First-principles data

- ThC (R3m): DFT (r2SCAN) magnetic moment 0.0 μB per atom
- Mg3BeO4 (Cm): hybrid DFT (HSE06) magnetic moment 0.0 μB per atom
- VO2 (Pca2_1): hybrid DFT (HSE06) magnetic moment 0.3 μB per atom
- Ag2RhHfO5 (P-1): DFT (r2SCAN) (remark: the magnetic order is undecided) magnetic moment 0.0 μB per atom
- AgBiTeSe (Pnma): r2SCAN+rVV10 magnetic moment 0.0 μB per atom
- Rb2GeO2S (C2/c): r2SCAN+rVV10 magnetic moment 0.0 μB per atom
- ordered AlGe0.5Si0.5Te3 (Cm): r2SCAN+rVV10 magnetic moment 0.0 μB per atom
- LaRhSe (P6_3/mmc): r2SCAN+rVV10 magnetic moment 0.0 μB per atom